Computed values

compound, symmetry, case, method, volume per atom [Å³/atom]
cubic TiTaMnNi, F-43m, -, DFT-PBEsol, 13.4
hexagonal TiAg3, P6_3/mmc, -, EAM (force field), 17.4
monoclinic Cs4AuCuAs2, C2/m, at a pressure of 6 GPa, DFT-PBEsol, 27.8
rhombohedral Ba3In4O9, R32, -, SevenNet-l3i5 (machine-learned potential), 16.1
monoclinic BaSr5SPo3Te2, Cm, -, GAM, 40.5
tetragonal Ti2Al, I4/mmm, -, BEEF-vdW, 16.7
trigonal Ga5AlSb6, P3m1, -, r2SCAN+D4, 28.6
TiTa7, P4/mmm, -, EAM (force field), 18.0
cubic WAgNi4, F-43m, -, SevenNet-0 (machine-learned potential), 12.6
cubic Li3TaSe4, P-43m, -, PET-OMat-S (machine-learned potential), 31.4
PdAl, P213, -1% biaxial strain in the (001) plane, PET-MAD-S 1.6 (machine-learned potential), 14.2
V8Au, I4/mmm, +2% biaxial strain in the (001) plane, PET-OMat-S (machine-learned potential), 14.2
tetragonal PtCu2, I4/mmm, -, DFT-PBEsol, 12.6
rhombohedral Al2C3N6, R-3c, -, DFT-r2SCAN, 10.6
cubic GeF4, I-43m, at a pressure of 6 GPa, HSE06+D3, 12.5
hexagonal HfTaB4, P6/mmm, -, revTPSS, 9.4
tetragonal ordered Mg0.75Zn0.25O, P4/mmm, uniaxial strain ε = -3% along [100], rigid-ion Morse (force field), 9.3
Ga2Al2N3As, P3m1, +2% biaxial strain in the (0001) plane, DFT-PBEsol, 13.5
monoclinic In2AlGaN3As, Cm, -, DFT-PBEsol, 15.7
SrS3, Aea2, -, PET-OMat-S+D3(BJ) (machine-learned potential), 24.2
TaCr2SiC4, P3m1, at 4.5 GPa, DFT-PBEsol, 11.1
cubic Sc2RuCo, Fm-3m, -, vdW-DF3-opt1, 15.3
rhombohedral Ti2GeC, R-3m, -, r2SCAN+D3(BJ)-ATM, 13.3
tetragonal Nb2Pt, P4/nmm, -, r2SCAN+SOC, 17.2